Simulation summary

an O vacancy with added F near the interface of amorphous SiO2 on amorphous InGaZnO4, 6.3 Å into the amorphous InGaZnO4 from interface 2
functional: HSE06
remark: one site in one model; an unsure charge correction; a lower structure may be missing; not checked against measurements
EB, positive when bound, relative to interstitial F 5.1 Å deep in amorphous InGaZnO4, EF = E_VBM of amorphous InGaZnO4: -1.42 eV
energy to release F to an interstitial site 5.1 Å into amorphous InGaZnO4, Fermi level at mid-gap of amorphous InGaZnO4: 1.21 eV
fluorine binding energy with respect to interstitial F 5.1 Å into amorphous InGaZnO4 (positive = bound), Fermi level at the conduction-band minimum of amorphous InGaZnO4: 1.61 eV